First-principles data

AlB2-type yttrium diboride by PBE → volumetric mass density 5.06 g cm⁻³, decomposition energy (negative if stable) -3 meV per atom, cohesive energy (E<sub>coh</sub>) 6.14 eV per atom, density of states at the Fermi level 0.32 per eV per atom [observed: density 5.05 g/cm³ (AlB2 type, calculated from lattice parameters)]
matlockite-type calcium hydride chloride, (001)-oriented surface by r²SCAN+rVV10 → VBM depth below vacuum 6.82 eV
PbBaSi<sub>2</sub>O<sub>6</sub> [#4], (001)-oriented surface by r²SCAN+rVV10 → surface energy 0.50 J/m2
La<sub>2</sub>SbCl<sub>2</sub> [#166] by vdW-DF3-opt2 → heat of formation -1.92 eV per atom
NiThN2 [I4/mcm] by r2SCAN → volumetric mass density 10.34 g cm⁻³, cohesive energy (E<sub>coh</sub>) 6.11 eV per atom, density of states at the Fermi level 0.234 per eV per atom
Si: silicon with 2 B added and 4 Si removed, in charge state −1, structure 8e7aa4 by PBEsol → energy relative to the starting structure -0.04 eV
BaNiGe2 [Cmcm] by r2SCAN → net magnetization 0.00 μ_B/atom
Pt3Bi2Se2 [I213] by r2SCAN → heat of formation -0.34 eV per atom